[PBE] hexagonal La2O3 (P-3m1), +2% uniaxial strain along [0001], other dimensions held: frequency of the lowest Γ-point optical mode (negative values denote imaginary frequencies) = 93.63 cm⁻¹, ⟨ε∞⟩ = 4.722, directionally averaged long-wavelength refractive index = 2.173, birefringence (ne − no) = -0.039; vs experiment: unstrained La2O3 (P-3m1): electronic permittivity = 4 (from refractive index squared), refractive index = 2.03 (at 589 nm)
[EAM (force field)] AgPd₆Fe (P4/mmm): frequency of the lowest Γ-point optical mode (negative values denote imaginary frequencies) = 94.66 cm⁻¹
[PBE] NaBiF4 (R-3m): frequency of the lowest Γ-point optical mode (negative values denote imaginary frequencies) = 77.08 cm⁻¹, ⟨ε∞⟩ = 2.703
[CHGNet 0.3.0 (machine-learned potential)] ordered CdTe₀.₅Se₀.₅ (P-4m2), -4.5% (001) biaxial strain, out-of-plane dimension fixed: frequency of the lowest Γ-point optical mode (negative values denote imaginary frequencies) = -31.83 cm⁻¹
[MACE-MPA-0+D3(BJ) (machine-learned potential)] Zr2S3Se (P3m1): frequency of the lowest Γ-point optical mode (negative values denote imaginary frequencies) = 20.37 cm⁻¹
[PET-OMAD-S (machine-learned potential)] rhombohedral potassium metaniobate (R3m), uniaxial [11-20] strain of -1.6%: frequency of the lowest Γ-point optical mode (negative values denote imaginary frequencies) = 122.1 cm⁻¹
[PBE+D3(BJ)] wurtzite indium mononitride (P6₃mc): frequency of the lowest Γ-point optical mode (negative values denote imaginary frequencies) = 81.92 cm⁻¹
[MACE-MPA-0 (machine-learned potential)] LaSO (Cmce), uniaxial [100] strain of -1.5%: frequency of the lowest Γ-point optical mode (negative values denote imaginary frequencies) = 105.1 cm⁻¹
[EAM (force field)] Ni₃PtFe₈ (P-3m1): frequency of the lowest Γ-point optical mode (negative values denote imaginary frequencies) = 24.33 cm⁻¹
[PBE] gamma-trisilicon tetranitride (Fd-3m), (001)-plane biaxial strain: -0.5%: frequency of the lowest Γ-point optical mode (negative values denote imaginary frequencies) = 304.1 cm⁻¹, ⟨ε∞⟩ = 5.273, directionally averaged long-wavelength refractive index = 2.296, birefringence (ne − no) = 0.008; vs experiment: unstrained Si3N4 (amorphous): refractive index = 2 (transparent range); unstrained Si3N4 (phase not stated): electronic permittivity = 4
[SCAN] hcp elemental magnesium (P6₃/mmc): frequency of the lowest Γ-point optical mode (negative values denote imaginary frequencies) = 129.4 cm⁻¹
[PBEsol] cubic perovskite rubidium germanium tribromide (remark: doubtful): frequency of the lowest Γ-point optical mode (negative values denote imaginary frequencies) = 23.02 cm⁻¹
[PBE+D3(BJ)] InGaTe2 (P63mc): frequency of the lowest Γ-point optical mode (negative values denote imaginary frequencies) = 18.23 cm⁻¹
[PET-OMat-S (machine-learned potential)] Na3AsSe4 (P-421c): frequency of the lowest Γ-point optical mode (negative values denote imaginary frequencies) = 21.78 cm⁻¹
[MACE-MPA-0 (machine-learned potential)] Zr₂SrBaO₆ (Pmm2): frequency of the lowest Γ-point optical mode (negative values denote imaginary frequencies) = 53.97 cm⁻¹
[r2SCAN] monoclinic disilver carbonate: frequency of the lowest Γ-point optical mode (negative values denote imaginary frequencies) = 16.80 cm⁻¹
[SCAN] trigonal tellurium (P3₁21): frequency of the lowest Γ-point optical mode (negative values denote imaginary frequencies) = 78.06 cm⁻¹
[PET-OMAD-S (machine-learned potential)] Sn₆SSe₃Te₂ (Pm): frequency of the lowest Γ-point optical mode (negative values denote imaginary frequencies) = 16.45 cm⁻¹
[PBE] Bi₃BePS₄ (P-43m): frequency of the lowest Γ-point optical mode (negative values denote imaginary frequencies) = -116.4 cm⁻¹
[MACE-MPA-0 (machine-learned potential)] Ru₂CaBaO₆ (P4/mmm): frequency of the lowest Γ-point optical mode (negative values denote imaginary frequencies) = -98.87 cm⁻¹
[PBE] SnZrSe₄, isolated sheet, under an in-plane biaxial strain of +6%: frequency of the lowest Γ-point optical mode (negative values denote imaginary frequencies) = -51.91 cm⁻¹
[rigid-ion Morse (force field)] Sn₂CaBaO₆ (Imm2): frequency of the lowest Γ-point optical mode (negative values denote imaginary frequencies) = -54.35 cm⁻¹
[PET-MAD-S 1.6 (machine-learned potential)] ordered Sn₀.₂₅Si₀.₇₅ (P3m1), uniaxial [1-100] strain of +2.4%: frequency of the lowest Γ-point optical mode (negative values denote imaginary frequencies) = 81.54 cm⁻¹
[PBE+D3(BJ)] romarchite (tin(II) oxide), +3% (001) biaxial strain, out-of-plane dimension fixed: frequency of the lowest Γ-point optical mode (negative values denote imaginary frequencies) = 102.2 cm⁻¹
[SevenNet-l3i5 (machine-learned potential)] AlFeLa₂O₆ (R-3): frequency of the lowest Γ-point optical mode (negative values denote imaginary frequencies) = 39.76 cm⁻¹
[PBE+D3(BJ)] Sb₂S₃ (diantimony trisulfide) (R-3m), +2.4% (0001) biaxial strain, out-of-plane dimension fixed: frequency of the lowest Γ-point optical mode (negative values denote imaginary frequencies) = 51.74 cm⁻¹
[Tersoff (force field)] ordered Si₀.₅Ge₀.₅ (P3m1), (10-10)-plane biaxial strain: -1%: frequency of the lowest Γ-point optical mode (negative values denote imaginary frequencies) = 102.5 cm⁻¹
[PET-OMat-S (machine-learned potential)] GeS (germanium(II) sulfide), isolated sheet, under an in-plane biaxial strain of +0.5%: frequency of the lowest Γ-point optical mode (negative values denote imaginary frequencies) = 88.66 cm⁻¹
[PET-OMat-S (machine-learned potential)] ordered In₀.₅Ga₀.₅Sb (P3m1), at 0.5 GPa: frequency of the lowest Γ-point optical mode (negative values denote imaginary frequencies) = 31.04 cm⁻¹
[PET-OMat-S (machine-learned potential)] rock-salt HfN (Fm-3m), -1% biaxial strain in the (001) plane: frequency of the lowest Γ-point optical mode (negative values denote imaginary frequencies) = 463.5 cm⁻¹
[PBEsol] TlRbH2 (P4/mmm): frequency of the lowest Γ-point optical mode (negative values denote imaginary frequencies) = -169.3 cm⁻¹
[PET-OMat-S (machine-learned potential)] WMo3N4 (P-3m1): frequency of the lowest Γ-point optical mode (negative values denote imaginary frequencies) = 88.79 cm⁻¹